C₄H₇I₂NS₂ in Cc, P = 10 GPa by PBEsol+D3 (remark: doubtful) => electron effective mass 1.38 mₑ
La₂YCu₃O₆ in C2/m by SevenNet-l3i5 (machine-learned potential) => volume 17.5 Å3/atom
Y₄SeS₂ in R3̄m by r2SCAN => second-order elastic constant C33 127.9 GPa, second-order elastic constant C44 42.63 GPa, Hill-averaged Poisson ratio 0.275, polycrystalline longitudinal elastic wave velocity vl 5.171 km s⁻¹, transverse acoustic velocity vT in polycrystalline form 2.880 km s⁻¹, Debye temperature from elastic wave velocities 330.0 K
antifluorite dimagnesium carbide, biaxially strained by -1.5% in the (001) plane by TASK => hole conductivity effective mass (directional harmonic mean) 0.703 mₑ
MgPb₂ZnTe₄ in Pmm2 by vdW-DF3-opt2 => electron effective mass 0.28 mₑ
HfV₄C₄P in I4/mmm by r2SCAN => ρ_calc 6.928 g/cm³, mean NN distance 2.021 Å, length of lattice vector a 3.208 Å, c-axis lattice parameter 21.48 Å, mean bond length between the V site and its 6 nearest neighbours 2.214 Å
CrMoN₂ in P4/mmm, P = 6 GPa by HSE06 (remark: doubtful: the run may have ended in a false, metastable or unconverged electronic or spin state) => total magnetic moment per atom 0.29 μB/atom
Ti₂Pd₃NiGe₃ in Amm2, biaxially strained by -1.5% in the (001) plane by rev-vdW-DF2 => N(E) within ~0.2 eV of EF 0.944 states/eV per atom